{"formula": "CuTi(100) slab", "sg": "Pnma, no. 62", "case": "5.2 Å thin film", "xc": "r²SCAN", "remark": "doubtful: it includes the strain energy of another functional's geometry", "surface energy per unit area [J/m^2]": 1.94}
{"formula": "Ru", "sg": "Fm-3m", "case": "(111) surface, 10.9 Å film", "xc": "PBEsol", "surface energy per unit area [J/m^2]": 2.72}
{"formula": "aluminum monophosphide(0001) slab", "sg": "R-3m, no. 166", "case": "13.2 Å thin film", "xc": "PET-OMAD-S (machine-learned potential)", "surface energy per unit area [J/m^2]": 1.20}
{"formula": "CuAl(001) slab", "sg": "Pmmn, no. 59", "case": "15.5 Å thin film", "xc": "PBE+D3(BJ)", "remark": "doubtful: it includes the strain energy of another functional's geometry", "surface energy per unit area [J/m^2]": 1.90}
{"formula": "MoTi(010) slab", "sg": "Cmmm, no. 65", "case": "11.6 Å thin film", "xc": "PBEsol", "surface energy per unit area [J/m^2]": 2.42}
{"formula": "Al3CuPtTi(010) slab", "sg": "Amm2, no. 38", "case": "7.4 Å thin film", "xc": "PET-OMat-S (machine-learned potential)", "surface energy per unit area [J/m^2]": 1.67}
{"formula": "Al2In3P4Sb(010) slab", "sg": "Cm, no. 8", "case": "4.1 Å thin film", "xc": "PBE", "remark": "doubtful: it includes the strain energy of another functional's geometry", "surface energy per unit area [J/m^2]": 0.47}
{"formula": "copper silver sulfide(010) slab", "sg": "Pnma, no. 62", "case": "4.0 Å thin film", "xc": "PET-OMAD-S (machine-learned potential)", "surface energy per unit area [J/m^2]": 0.37}
{"formula": "VTiSi2(010) slab", "sg": "Cmmm, no. 65", "case": "4.2 Å thin film", "xc": "PBE", "remark": "doubtful: it includes the strain energy of another functional's geometry", "surface energy per unit area [J/m^2]": 1.19}
{"formula": "PbNa6O5(100) slab", "sg": "I4mm, no. 107", "case": "3.9 Å thin film", "xc": "PET-OMAD-S+D3(BJ) (machine-learned potential)", "surface energy per unit area [J/m^2]": 1.41}
{"formula": "orthorhombic nickel monosilicide(001) slab", "sg": "Pnma, no. 62", "case": "5.5 Å thin film", "xc": "PBEsol", "surface energy per unit area [J/m^2]": 2.09}
{"formula": "hcp cobalt metal(10-10) slab", "case": "6.4 Å thin film", "xc": "RPBE", "remark": "doubtful: it includes the strain energy of another functional's geometry", "surface energy per unit area [J/m^2]": 2.75, "measured": "Co (β (HCP), P63/mmc): mean surface energy = 2.1 J/m²"}
{"formula": "magnesium monoxide(001) slab", "sg": "Fm-3m, no. 225", "case": "8.4 Å thin film", "xc": "PBE", "surface energy per unit area [J/m^2]": 0.96, "measured": "surface energy = 1.2 J/m² (rock-salt, (001) face)"}
{"formula": "TiNbGe4", "sg": "F222", "case": "(110) surface, 4.4 Å film", "xc": "PBEsol", "remark": "doubtful: it includes the strain energy of another functional's geometry", "surface energy per unit area [J/m^2]": 1.83}
{"formula": "Ga2BSbAs2(11-20) slab", "sg": "P3m1, no. 156", "case": "5.8 Å thin film", "xc": "PET-OMAD-S+D3(BJ) (machine-learned potential)", "surface energy per unit area [J/m^2]": 1.02}
{"formula": "zinc blende cadmium(II) telluride(110) slab", "case": "18.4 Å thin film", "xc": "PBE", "remark": "doubtful: it includes the strain energy of another functional's geometry", "surface energy per unit area [J/m^2]": 0.19}
{"formula": "orthorhombic disilver sulfate(001) slab", "sg": "Fddd, no. 70", "case": "6.1 Å thin film", "xc": "LAK", "remark": "doubtful: it includes the strain energy of another functional's geometry", "surface energy per unit area [J/m^2]": 0.55}
{"formula": "GeSc2SeTe3", "sg": "Imm2", "case": "(010) surface, 8.7 Å film", "xc": "PBEsol", "surface energy per unit area [J/m^2]": 0.38}
{"formula": "M'-yttrium orthotantalate(010) slab", "case": "11.1 Å thin film", "xc": "PET-OMAD-S (machine-learned potential)", "surface energy per unit area [J/m^2]": 0.75}
{"formula": "CdCoIrSi(110) slab", "sg": "P4mm, no. 99", "case": "8.0 Å thin film", "xc": "r²SCAN", "remark": "doubtful: it includes the strain energy of another functional's geometry", "surface energy per unit area [J/m^2]": 1.62}
{"formula": "fcc aluminium(111) slab", "case": "7.0 Å thin film", "xc": "r²SCAN", "surface energy per unit area [J/m^2]": 0.89, "measured": "Al (Fm-3m): mean surface energy = 0.98 J/m²"}
{"formula": "Zn2AuV(110) slab", "sg": "P4/mmm, no. 123", "case": "7.7 Å thin film", "xc": "PW91", "remark": "doubtful: it includes the strain energy of another functional's geometry", "surface energy per unit area [J/m^2]": 1.18}
{"formula": "SrAl4", "sg": "I4/mmm", "case": "(100) surface, 6.7 Å film", "xc": "PBE", "surface energy per unit area [J/m^2]": 0.84}
{"formula": "TaSiC2", "sg": "P63mc", "case": "(11-20) surface, 8.0 Å film", "xc": "SevenNet-l3i5 (machine-learned potential)", "surface energy per unit area [J/m^2]": 1.67}
{"formula": "Sc4AlGaN6", "sg": "C2/m", "case": "(010) surface, 4.6 Å film", "xc": "vdW-DF-cx", "remark": "doubtful: it includes the strain energy of another functional's geometry", "surface energy per unit area [J/m^2]": 3.40}
{"formula": "CoSbO4", "sg": "Imma", "case": "(110) surface, 6.3 Å film", "xc": "PET-MAD-S 1.6 (machine-learned potential)", "surface energy per unit area [J/m^2]": 1.22}
{"formula": "In2Mg(010) slab", "sg": "C2/m, no. 12", "case": "10.8 Å thin film", "xc": "PBEsol", "surface energy per unit area [J/m^2]": 0.65}
{"formula": "VScC2(11-20) slab", "sg": "R-3m, no. 166", "case": "9.2 Å thin film", "xc": "WC", "remark": "doubtful: it includes the strain energy of another functional's geometry", "surface energy per unit area [J/m^2]": 2.73}
{"formula": "SbVTe4(100) slab", "sg": "Pmn2_1, no. 31", "case": "3.6 Å thin film", "xc": "PBEsol", "surface energy per unit area [J/m^2]": 0.27}
{"formula": "monoclinic strontium zinc tungstate(010) slab", "case": "8.4 Å thin film", "xc": "r²SCAN", "remark": "doubtful: it includes the strain energy of another functional's geometry", "surface energy per unit area [J/m^2]": 1.30}
{"formula": "ZnBeO2(11-20) slab", "sg": "P3m1, no. 156", "case": "7.4 Å thin film", "xc": "optB86b-vdW", "remark": "doubtful: it includes the strain energy of another functional's geometry", "surface energy per unit area [J/m^2]": 0.86}
{"formula": "L11 PtCo(11-20) slab", "case": "9.3 Å thin film", "xc": "LDA", "remark": "doubtful: it includes the strain energy of another functional's geometry", "surface energy per unit area [J/m^2]": 2.81}